With r²SCAN, we obtain for a (120)-oriented surface of orthorhombic Sc4Ni2C5 (Pmm2) (no spin) a work function φ of 3.21 eV.
With r²SCAN, we obtain for pyrochlore Gd2Zr2O7 a cell volume per atom of 13.4 Å³/atom.
With vdW-DF3-opt2, we obtain for Nd4N2Cl3 (P-3m1) (remark: 4f levels left out) a theoretical band gap of 0.00 eV.
Calculations on tetragonal GdYV2O8 (I-4m2) with Boltzmann equation in r²SCAN+U yield a wave-like tunneling fraction of the lattice thermal conductivity at room temperature from the Boltzmann transport equation with r2SCAN+U of 4.64 % and a mean phonon Γ/ω at room temperature (r2SCAN+U BTE) of 2.03 %.
Calculations on rhombohedral CdNiF6 (R-3) with r²SCAN+U yield a net magnetic moment μ of 0.00 Bohr magnetons per atom.
Calculations on monoclinic Sc5MoN6 (C2/m) with r²SCAN yield a bulk modulus of 224 GPa.
Calculations on Sr3P2 (I-42d) with r²SCAN yield a shear modulus of elasticity of 23 GPa and an E-modulus of 56 GPa.
Calculations on monoclinic Fe2(SeO4)3 (P21/c) with r²SCAN+U yield a net magnetic moment μ of 0.00 Bohr magnetons per atom.
Calculations on AsTe (Fm-3m) with anisotropic Eliashberg theory in PBEsol yield an anisotropic Eliashberg Tc of 6.5 K.
With r²SCAN, we obtain for the (010) surface of YSc2Sb (Cmcm) a work function φ of 2.27 eV.
Calculations on monoclinic Ca2V3O8 (C2/m) with r²SCAN+U+rVV10 yield a bulk modulus of 135 GPa.
Calculations on trigonal LiSb4Te7 (P-3m1) with r²SCAN+rVV10 yield a plasma frequency along the a axis of 1.96 eV, a Drude plasma frequency for E ∥ b of 1.96 eV, an unscreened plasma frequency along c of 1.00 eV and a largest principal plasma frequency of 1.96 eV.
With HSE06 with spin-orbit coupling where it matters, at 300 K, we obtain for orthorhombic Ba2Ta2O7 (Cmcm) a HSE06 electron DOS mass of 1.70 m_e.
With r²SCAN+rVV10, with independent particles, we obtain for 1T-TaSe2 (P-3m1) a film extinction coefficient at 365 nm of 0.76 and a film refractive index at 365 nm of 2.59.
Calculations on triclinic Li2FeW2O8 (P-1) with harmonic phonons in HSE06 (with PBEsol+U's Born charges) yield an rms vibrational amplitude of oxygen along a single axis at 298 K with the HSE06 hybrid functional of 0.085 Å and an average O phonon frequency (HSE06) of 475 1/cm.
With r²SCAN, we obtain for wurtzite-stannite Cu2CdSiS4 a lattice contribution to the thermal conductivity along a at room temperature (Boltzmann transport, r2SCAN functional) of 4.33 W/m-K, a b-axis κl at room temperature obtained by solving the BTE with the r²SCAN functional of 3.36 W/m-K, a lattice thermal conductivity along [001] at room temperature obtained by solving the BTE with r2SCAN force constants of 4.34 W/m-K, a mean free path above which phonons carry half of the heat at room temperature (Boltzmann transport, r²SCAN) of 142.6 nm, an isotopically pure average lattice thermal conductivity at room temperature (r2SCAN, BTE) of 4.05 W/m-K and a four-phonon scattering fraction for heat-carrying modes at room temperature from the Boltzmann transport equation with r2SCAN of 13.8 %.